tetragonal dititanium nitride in P4$_{2}$/mnm, no. 136, iron interstitial by DFT-r2SCAN (remark: not checked against measurements) -> dissolution energy of Fe, referenced to bulk Fe 3.82 eV
monoclinic hafnium oxide in P2$_{1}$/c, no. 14, iron interstitial, spin-polarized, total moment 3 μB at charge state +1 and 2 μB at charge state 0 by DFT-HSE06 (remark: a lower electronic state was found; the carrier changes its orbital on the way; a real capture probably passes through an excited state; one vibration describes it poorly; such barriers missed their lab check, and real ones can be far lower) -> nonradiative electron capture barrier in the Marcus approximation, charge state +1 before capture 0.01 eV
HCOO adsorbed on CO-precovered Ir(111) with 7.8 CO per nm², 1.03 nm² surface supercell by rev-vdW-DF2 -> shortest adsorbate-to-substrate O–Ir bond distance 2.12 Å, O–C bond length in the adsorbate 1.27 Å, C–H bond length in the adsorbate 1.10 Å
F-43m AlSb containing 2.7×10²⁰ cm⁻³ of Mg_Al defects (1.56% of Al sites), neutral dopants in a periodic supercell, lattice constants fixed at the undoped r2SCAN+rVV10 values, without SOC by TASK on r2SCAN geometries (remark: not checked against measurements) -> Fermi velocity relative to that of the undoped band, corrected for supercell zone folding 0.94, unfolded-band spectral weight at k$_{F}$ 92 %, contribution of magnesium orbitals to the band on the Fermi surface (FS) 0.4 %, pre-doping band weight on the replaced atom at E$_{F}$ 0.2 %
a-Ta$_{2}$O$_{5}$ (4.7 OH/nm²), Cl atom (bonded to Mo; accepting an H bond from O; Cl-Mo 2.42 Å) of intact adsorbed MoO2Cl2, coverage 0.79 × 10¹⁴ cm⁻² by PBEsol ΔSCF on r2SCAN+rVV10 geometries (remark: its lab check passed, but had no case like this; one small patch, and a learned potential made the glass; the surface is metastable, as it has a lower form) -> E$_{B}$(Cl 2p3/2) (adsorbate-free surface E$_{vac}$ = 0, calibrated to one experimental line) 202.86 eV
bare Ag(111), surface Ag atom (bonded to 9 Ag, and to O of the adsorbate; level with the adsorbate-free surface's top heavy atom) beside the adsorbed product of the step MoO2Cl2 → MoO2Cl* + Cl*, coverage 0.87 per nm² by RPBE ΔSCF on r2SCAN+rVV10 geometries (remark: its lab check passed, but had no case like this; the product may have lower forms) -> Ag 3d5/2 BE (vs. E$_{F}$, one-point calibration to experiment) 368.19 eV, Ag 3d5/2 binding energy shift relative to the substrate peak -0.12 eV
bare Si(111), with adatoms and rest atoms (2×2), S atom (in C2H5S; bonded to C, and to Si of the surface) of reacted EtSH (split into C2H5S (on Si) and H (on Si)), coverage 0.65 × 10¹⁴ cm⁻² by PBEsol ΔSCF on r2SCAN+rVV10 geometries (remark: its lab check passed, but had no case like this; the real surface's full reconstruction is left out; other products may be lower) -> E$_{B}$(S 2p3/2) (adsorbate-free surface E$_{vac}$ = 0, calibrated to one experimental line) 166.82 eV
orthorhombic titanium disilicide in Cmcm, no. 63, freestanding 2.93-nm-thick (010)-oriented thin film, 21 atomic planes, both surfaces ending in Si 1.99 Å above the adjacent Ti plane as cut, current in the [100] direction at 300 K, from atomic-sphere projections by DFT-r2SCAN -> G$_{layer}$/G$_{total}$ (ballistic, layer 1 from the top, Si) 8.2 %, G$_{layer}$/G$_{total}$ (ballistic, layer 2 from the top, Ti) 11.4 %, G$_{layer}$/G$_{total}$ (ballistic, layer 3 from the top, Si) 1.0 %, G$_{layer}$/G$_{total}$ (ballistic, layer 4 from the top, Si) 0.7 %, G$_{layer}$/G$_{total}$ (ballistic, layer 5 from the top, Ti) 8.3 %, G$_{layer}$/G$_{total}$ (ballistic, layer 6 from the top, Si) 1.7 %
5-coordinated surface site of GaF$_{3}$ (01$\bar{1}$2), ligand transfer F* + BBr3 → Br* + BFBr2, which hands Br to a top Ga atom (originally bonded to 5 F), surface unit cell of 2.01 nm² by r2SCAN+rVV10 -> ZPVE correction to the adsorption energy before reaction 0.02 eV, zero-point contribution to the reaction energy with reactants and products both at infinite separation 0.01 eV
In-Ga-Zn oxide (amorphous, 3:2:1 metal atomic ratio), O atom (bonded to 1 In and 2 Ga; 3.41 Å from the defect) at an O vacancy holding one H (charge +1; as H on metal; the missing O was bonded to 1 In, 1 Ga and 1 Zn; nearest metals Ga at 1.7 Å, In at 2.0 Å, Zn at 3.2 Å, Ga at 3.2 Å and In at 3.7 Å) by HSE06 on r2SCAN geometries (remark: such values missed their lab check; a learned potential made the glass; includes a lasting rearrangement of the glass) -> electric quadrupole coupling constant C_Q of the O-17 nucleus 4.25 MHz
reaction of [MoO$_{2}$(C$_{6}$H$_{5}$O$_{2}$)$_{2}$] with H$_{2}$O in water to give [MoO$_{2}$(C$_{6}$H$_{4}$O$_{2}$)(C$_{6}$H$_{5}$O$_{2}$)(H$_{2}$O)]⁻ and H⁺, ligand, in any protonation state: catecholate by ωB97M-V/C-PCM//B3LYP-D4 with no outer waters and a literature proton hydration energy (remark: the same calculation in ωB97M-V/SMD missed its lab check) -> acid dissociation constant (pKa) at 25 °C -2.6
bare Pt(111), Cl atom (in Cl3Ti; bonded to Ti, and to Pt of the surface; one of 2 alike) of the adsorbed product of the step TiCl4 → TiCl3* + Cl*, coverage 0.94 per nm² by PBEsol ΔSCF on r2SCAN+rVV10 geometries (remark: not checked against measurements; the program warned about the relaxation's electronic state; the product may have lower forms) -> Cl 2p3/2 BE shift (after adding the work function of the surface without adsorbates, reference: Cl attached to Ti in TiCl$_{4}$ vapor) -1.96 eV
monoclinic gallium oxide, molybdenum substitutional on gallium, charge +2, spin 1/2, on the Ga site with 6 O at a mean 2.00 Å, about Cs symmetry, nucleus: Ga with 4 O at 1.82 to 1.91 Å, 3.52 Å from the atom with the most spin, mean of 2 alike by DFT-HSE06 (remark: the isotropic part lacks core polarization) -> ⁶⁹Ga isotropic hyperfine coupling 9.01 MHz, Ga-69 dipolar hyperfine constant A$_{dip}$ (A∥ = A$_{iso}$ + 2A_dip) 0.78 MHz
bare wurtzite ZnO(10-10), ordered monolayer of the thiol C2H6S (R-SH → RS* + H*, R = ethyl, H* on a surface anion), 2.98 molecules per nm², 1 per cell by r2SCAN+rVV10 on rev-vdW-DF2 geometries (remark: this kind of calculation missed its lab check; such changes were mostly too negative) -> work function change upon coating (vacuum level shift, no band bending) -1.08 eV
elementary step Si$_{3}$H$_{8}$* ⟶ SiH$_{3}$SiH$_{2}$* + SiH$_{3}$* on NiSi$_{2}$(111) (Si termination) precovered with 5.2 CH$_{2}$CHCH$_{2}$/nm², 1.15 nm² surface supercell by RPBE//rev-vdW-DF2 (remark: not checked against measurements; the surface itself rearranges; the layer rearranges into a higher form than its reference, and a lower one may exist; the layer has a lower arrangement that the search missed; the search may have missed a lower arrangement of the layer) -> reaction energy at infinite separation of the adsorbed species 1.47 eV
nitrogen loss from adsorbed HfNI$_{3}$ (HfNI$_{3}$* → HfI$_{3}$* + N*) on the Hf/N-terminated HfN(100) slab by rev-vdW-DF2 (remark: this method puts whole depositions too far uphill) -> reaction energy at infinite separation of the adsorbed species 2.85 eV